Within r2SCAN+rVV10, antipolar Pbca-ZrO2 with 3.12% of the host cations replaced by barium and 1.56% of the oxygen sites left vacant to compensate (coherent with the (111) plane of the polar phase at 0% biaxial strain, in its own most stable orientation, one SQS supercell (Zr31BaO63)) is found to have a mean Bader charge of Ba of 1.54 e, a mean Bader charge of Zr of 2.69 e and a mean Bader charge of O of -1.34 e.
Ba-doped polar orthorhombic HfO2 (Pca2₁) with Ba on 3.12% of cation sites and charge-compensating vacancies on 1.56% of O sites (coherent with the (111) plane of the polar phase at +1% biaxial strain, in its own most stable orientation, one SQS supercell (Hf31BaO63)) was studied in r2SCAN+rVV10, where its mean Bader charge of Ba equals 1.53 e, its mean Bader charge of Hf equals 2.73 e and its mean Bader charge of O equals -1.37 e.